Computed values

| formula | symmetry | theory | strain at the best match to ZnO(0001) that keeps its symmetry [%] | smallest cell that fits ZnO(0001) within 2% [Å²] | strain at the best simple match to ZnO(0001) that keeps its symmetry [%] | strain at the best simple match to ZnO(0001) [%] |
|---|---|---|---|---|---|---|
| Ta4GaAlC2 | P-6m2 | r2SCAN | 4.8 | 109 | 4.8 | 4.8 |
| Ti2GaN | P63/mmc | r2SCAN | 6.5 | 145 | 7.9 | 7.9 |
| InHf4N3 | P63/mmc | r2SCAN | 0.90 | 9.00 | 0.90 | 0.90 |